DFT results

| Compound | Symmetry | Functional | Electron effective mass [electron masses] |
|---|---|---|---|
| monoclinic As₂S₂Se | P2₁/c | GLLB-SC | 0.60 |
| CaMgSn2P4O16 | C2/m | r²SCAN+rVV10 | 0.59 |